First-principles data

At the r2SCAN+rVV10 level, the reaction O-H* + VOCl3 → O-VOCl2* + HCl (first ligand exchange) on hydroxylated α-Al2O3(0001), with 15.3 bridging OH per nm² (1.37 nm² cell) (remark: the saddle covers only a later part of the step) shows a Bader charge of the reacting V atom at the transition state of 2.11 e and a Bader charge of the reacting Cl atom at the transition state of -0.66 e.